Compound; Method; Remark; log k upper limit (base 10, k in s⁻¹) at 300 °C and 100 Pa N2
gas-phase reaction CF2C(OH)CHC(CF3)OH → CF3C(O)CHC(CF2)OH + H; a collision-limit estimate on PBE0-D3(BJ) with Lindemann falloff; not checked against measurements; -8.3